Calculations on the (001) facet of orthorhombic lead sesquioxide in Pnma (5.9 Å film) with HISS (remark: doubtful: it includes the strain energy of another functional's geometry) yield a surface energy per unit area of 0.29 J/m^2.
Calculations on the (100) surface of RuSbP in Pmn21 (12.1 Å film) with DFT (r2SCAN) (remark: doubtful: it includes the strain energy of another functional's geometry) yield a surface energy per unit area of 1.42 J/m^2.
Calculations on the (110) facet of tetragonal CuNi$_{8}$ in I4/mmm (20.8 Å film) with PET-OMat-S (machine-learned potential) yield a surface energy per unit area of 2.47 J/m^2.
Calculations on the (11$\bar{2}$0) facet of rhombohedral ZnCo$_{3}$ in R$\bar{3}$m (7.5 Å film) with HISS (remark: doubtful: it includes the strain energy of another functional's geometry) yield a surface energy per unit area of 1.68 J/m^2.
With PET-OMat-S (machine-learned potential), we obtain for the (100) surface of Hf2NiSi2 in P4/mbm (6.1 Å film) a surface energy per unit area of 2.04 J/m^2.
With DFT (PBEsol), we obtain for the (11$\bar{2}$0) facet of rhombohedral BiLaCa$_{2}$O$_{6}$ in R$\bar{3}$ (6.0 Å film) a surface energy per unit area of 0.96 J/m^2.
With DFT (PBEsol), we obtain for the (001) facet of monoclinic SnRuCe in C2/m (19.2 Å film) a surface energy per unit area of 1.32 J/m^2.
Calculations on the (001) surface of TiAl2 in I41/amd (18.1 Å film) with DFT (PBEsol) yield a surface energy per unit area of 1.76 J/m^2.